Computed values

r²SCAN predicts that a (110) surface slab of Nb₄W₃Mo₄ intermetallic (about 9 Å thick (on the ordered crystal's own axes)) has a D(E) averaged from about 0.2 eV below to about 0.2 eV above EF of 0.707 states/eV per atom.